Simulation summary

Within r2SCAN, Y3PSbAs (space group Pmmn) (2 + 2 superlattice) is found to have a heat of formation of -1.67 eV atom⁻¹.